First-principles data

Formula	Symmetry	Case	Functional	Remark	Result
Ta2ZnGa5 intermetallic	P-4m2, #115	-	r2SCAN	−1.06 eV on another face	adsorption energy of N by r2SCAN -1.35 eV
Mo2GaC MAX phase	P63/mmc	(0001) surface	r2SCAN	-	adsorption energy of N by r2SCAN -1.68 eV; adsorption energy of O by r2SCAN -1.56 eV; adsorption energy of N less that of O by r2SCAN -0.12 eV
(210)-oriented orthorhombic Cu2MnGeSe4 surface	-	slab: large	r2SCAN	-	adsorption energy of N by r2SCAN 2.01 eV
molybdenum copper phosphide Mo2CuP	C2/m, #12	(001) surface plane, slab: large	r2SCAN	-	adsorption energy of N by r2SCAN -1.89 eV; adsorption energy of O by r2SCAN -1.55 eV; adsorption energy of N less that of O by r2SCAN -0.349 eV